Calculated properties

## Y3IrGa3Si2 (space group P-62m)
r2SCAN results
interband imaginary permittivity ε″ at 3 eV: 21
interband imaginary permittivity ε″ at 5 eV: 9.5

## Fe₂MnGa (space group I4/mmm)
r2SCAN results
unscreened intraband plasma energy: 2.52 eV
lowest unscreened intraband plasma energy over electric-field directions: 1.99 eV
lowest plasmon excitation energy: 17.84 eV
opaque-surface solar absorptance α_sol: 42 %
fraction of daylight transmitted by a 10-nm-thick film: 19 %
spectral width of the indefinite-permittivity range: 0.00 eV

## Sc8Rh (space group I4/mmm)
r2SCAN results
plasma frequency ωp: 2.27 eV
root-mean-square Fermi velocity: 2.16 ×10⁵ m/s
ρλ: 22.7 ×10⁻¹⁶ Ω m²
lowest plasma frequency ωp: 2.01 eV
highest plasma frequency ωp in any direction: 2.73 eV
resistivity–mean free path product along the best axis: 16.4 ×10⁻¹⁶ Ω m²

## Y₃Ag₂Au (space group P3̄m1)
r2SCAN results
formation energy from the elements: -0.53 eV atom⁻¹

## YCo3Ga2 (space group P-62m)
r2SCAN results
minimum Co–Co interatomic distance: 2.42 Å
closest Co–Ga contact distance: 2.42 Å
closest Y–Co contact distance: 2.78 Å

## CaZr(AsO₄)₂ (space group I4̄m2)
r2SCAN results
mean Bader charge on calcium atoms: 1.63 e
mean Bader charge on zirconium atoms: 2.78 e
mean Bader charge on arsenic atoms: 2.84 e
mean Bader charge on oxygen atoms: -1.26 e

## RhAsS4 (space group C2/m)
r2SCAN+rVV10 results
mean Bader basin volume V_Bader of Rh: 13.4 Å^3
mean Bader basin volume V_Bader of As: 12.3 Å^3
mean Bader basin volume V_Bader of S: 22.4 Å^3

## La₄SiSb₂ (space group I4̄2d)
r2SCAN+rVV10 results
worst-axis resistivity scaling figure of merit ρ0 × λ: 53.8 ×10⁻¹⁶ Ω m²
degree of spin polarization of the current: 7 %

## Am(HF)(BF4)2F (space group P21/m)
r2SCAN results
mean Bader charge on americium atoms: 2.43 e
mean Bader charge on boron atoms: 2.53 e
mean Bader charge on hydrogen atoms: 0.77 e
mean Bader charge on fluorine atoms: -0.83 e

## LiPaVO₅ (space group C2/c)
r2SCAN results
electron occupation of the 2p subshell per oxygen atom: 4.7
occupied O 2p band center relative to the valence band maximum: -4.98 eV

## LaPdAl₂Ge (space group I4mm)
r2SCAN results
remark: metallic, and in good metals electrons carry most of the heat
Pugh's ratio B/G: 1.77
P-wave velocity VP: 5.19 km/s
shear wave velocity: 2.95 km/s
Debye sound velocity vD: 3.28 km/s
Debye temperature θD: 359 K
theoretical minimum κL: 0.84 W/m-K

## CaPdAgAu (space group I4̄m2)
r2SCAN results
interband imaginary permittivity ε″ at 0.5 eV: 8.5
interband imaginary permittivity ε″ at 0.75 eV: 17
interband imaginary permittivity ε″ at 1 eV: 29
interband imaginary permittivity ε″ at 1.25 eV: 33
interband imaginary permittivity ε″ at 1.5 eV: 18
interband imaginary permittivity ε″ at 2 eV: 10

## Ba₃Zn₂ (space group P4/mmm)
r2SCAN results
logarithmic volume derivative of the magnetic moment: 1.65
bulk modulus (K): 16.5 GPa

## elemental gallium (Ga) (space group C2/m)
r2SCAN results
worst-axis resistivity scaling figure of merit ρ0 × λ: 7.81 ×10⁻¹⁶ Ω m²

## NiSiAsP₂ (space group Cm)
r2SCAN results
unscreened intraband plasma energy: 4.14 eV
lowest unscreened intraband plasma energy over electric-field directions: 3.78 eV
lowest plasmon excitation energy: 19.63 eV
opaque-surface solar absorptance α_sol: 54 %
fraction of daylight transmitted by a 10-nm-thick film: 28 %
spectral width of the indefinite-permittivity range: 0.00 eV

## LaCrSe3 (space group Pnma)
r2SCAN results
lanthanum electric field gradient (Vzz): -2.16 ×10²¹ V/m²
EFG asymmetry parameter η at the La site: 0.48
absolute value of the nuclear quadrupole coupling constant of lanthanum: 10.8 MHz
highest ν_NQR(La): 2.25 MHz
chromium electric field gradient (Vzz): -1.72 ×10²¹ V/m²
EFG asymmetry parameter η at the Cr site: 0.62

## V7S8 (space group C2)
r2SCAN results
calculated bandgap energy: 0.00 eV

## BaPdAuSn2 (space group P4/nmm)
r2SCAN results
formation energy from the elements: -0.70 eV atom⁻¹

## Hf4Ir3Cu (space group Pmm2)
r2SCAN results
unscreened intraband plasma energy: 3.31 eV
lowest unscreened intraband plasma energy over electric-field directions: 2.83 eV
lowest plasmon excitation energy: 16.08 eV
opaque-surface solar absorptance α_sol: 44 %
fraction of daylight transmitted by a 10-nm-thick film: 24 %
spectral width of the indefinite-permittivity range: 0.00 eV

## KTlReCl₆ (space group P3̄1c)
r2SCAN+rVV10 results
splitting between the top valence band and the next same-spin band: 0.01 eV

## V₃MnRh₄ (space group Pmc2₁)
r2SCAN results
closest V–Mn contact distance: 2.45 Å
minimum V–V interatomic distance: 2.52 Å
closest V–Rh contact distance: 2.58 Å

## Co(IO₃)₂·4H₂O (space group P2₁/c)
r2SCAN+rVV10 results
electron occupation of the 2p subshell per oxygen atom: 4.9
occupied O 2p band center relative to the valence band maximum: -4.66 eV

## C7NClF4 (space group Pca21)
r2SCAN+rVV10 results
effective hole mass parallel to b: 5.7 mₑ

## C11H7ClFN3O (space group Cc)
r2SCAN+rVV10 results
closest H–N contact distance: 1.02 Å
closest C–H contact distance: 1.08 Å
closest C–O contact distance: 1.23 Å
closest C–N contact distance: 1.33 Å
closest C–F contact distance: 1.35 Å
minimum C–C interatomic distance: 1.38 Å